First-principles data

At the r2SCAN level, KO<sub>2</sub>RbTl<sub>2</sub> (Cm) (at T = 300 K) shows a median MFP of heat-carrying phonons of 18 nm, a κ-weighted median phonon speed of 1.4 km s⁻¹ and a median lifetime of heat-carrying phonons of 12 ps.
At the r2SCAN level, YWN3 (Pm) (at 600 K) shows a median MFP of heat-carrying phonons of 28 nm, a κ-weighted median phonon speed of 3.2 km s⁻¹ and a median lifetime of heat-carrying phonons of 7.9 ps.
According to r2SCAN+U, BaMnO2Br (Cmcm) (at 300 K) has a median MFP of heat-carrying phonons of 13 nm, a κ-weighted median phonon speed of 2.5 km s⁻¹ and a median lifetime of heat-carrying phonons of 5.1 ps.
At the r2SCAN level, Ta3S2 (Aem2) (at 300 K) shows a median MFP of heat-carrying phonons of 77 nm, a κ-weighted median phonon speed of 2.3 km s⁻¹ and a median lifetime of heat-carrying phonons of 41 ps.